LaAg2Cd in Fm-3m, (210) surface by DFT-r2SCAN (remark: perhaps lowered by a distortion) -> surface energy 0.8 J/m2